ZnO (zinc(II) oxide), (110)-oriented slab, approximately 10 Å thick
functional: HSE06@PBE
electron affinity: 4.80 eV

GaScY2N4(11-20) surface [R3m, #160], d_slab = 6.6 Å
functional: r2SCAN+rVV10
calculated band gap: 1.51 eV

Ge2ScSb3Se4Te4 [C222]
functional: PET-OMat-S (machine-learned potential)
remark: doubtful: the cell and its end members may not have kept one structure
energy of mixing from GeSc2Se2Te2 and GeSb2Se2Te2 in the I-4m2 structure: 15.52 meV/atom

trigonal tellurium(0001) surface [P3121, #152], d_slab = 17.9 Å
functional: PBEsol+SOC
work function: 5.06 eV
expt.: Te (A8, P3121): work function 4.73 eV (thermionic)